When an H atom (neighbours Zn at 1.79 Å (which has 4 O), Zn at 1.82 Å (4 O); nearest O at 2.42 and 2.57 Å) with the most spin in its sphere at interstitial H (charge 0; as H on metal; nearest metals Zn at 1.8 Å, Zn at 1.8 Å, Zn at 3.4 Å, Zn at 3.4 Å and Ga at 3.5 Å) in amorphous InGaZnO<sub>4</sub> with a low mass density of 5.53 g cm⁻³ is calculated with HSE06 on r2SCAN geometries (remark: a learned potential made the glass; this form is never the stable one in HSE06), the isotropic ¹H hyperfine coupling is 1005 MHz, the principal ¹H hyperfine value (smallest in size) is 1003 MHz, the principal ¹H hyperfine value (middle in size) is 1004 MHz and the principal ¹H hyperfine value (largest in size) is 1007 MHz.